Computed values

In<sub>5</sub>NP<sub>3</sub>As [Imm2], uniaxial [100] strain of -1% | GFN1-xTB (tight binding) (remark: without LO-TO splitting) | ω<sub>max</sub>(Γ): 389 1/cm
Zn<sub>2</sub>MgSe<sub>2</sub>Te [P3m1] | GGA-PBEsol | ΔE<sub>f</sub>: -0.66 eV/atom